Compound  System  Theory  Remark  Result
vacant O site near the interface of orthorhombic-phase Hf₀.₅Zr₀.₅O₂(100) on amorphous Al₂O₃  site in the amorphous Al₂O₃ film, 4.2 Å off interface 1, CN = 3 (Al)  HSE06  one site in one model; not converged with the cell's size; a lower structure may be missing; this method missed its lab check  CTL (+2/0) relative to the o-Hf₀.₅Zr₀.₅O₂ VBM 3.72 eV; ε(+2/0) below the CBM of orthorhombic Hf₀.₅Zr₀.₅O₂ 1.85 eV; trap energy ET − EV for the +2/0 transition, with respect to the a-Al₂O₃ valence band 3.23 eV; energy from the +2/0 transition level up to the amorphous Al₂O₃ CBM 2.20 eV
V_O–F pair near the orthorhombic Hf₀.₅Zr₀.₅O₂(100)/amorphous SiO₂ heterointerface  5.7 Å from interface 1 on the amorphous SiO₂ side  HSE06  one site in one model; this method missed its lab check  CTL (+1/0) relative to the o-Hf₀.₅Zr₀.₅O₂ VBM 3.97 eV; CTL (0/-1) relative to the o-Hf₀.₅Zr₀.₅O₂ VBM 5.19 eV